Crystal & System & Method & Electron affinity [eV] \\
\hline
thallium(I) selenide & 2D sheet & HSE06@PBE & 2.97 \\